Simulation summary

Compound  Symmetry  Functional  Remark  B/G ratio  Compressional wave velocity [km/s]  Shear-wave speed cs [km/s]  vm [km/s]  ΘD [K]  κ_min [W/(m·K)]
Ba₄Ga₂Al₃  C2/m  r2SCAN  metallic, and in good metals electrons carry most of the heat  1.41  3.23  1.95  2.16  201  0.39
H₂SeO₃  P2₁2₁2₁  r2SCAN+rVV10  -  1.73  3.57  2.04  2.26  304  0.86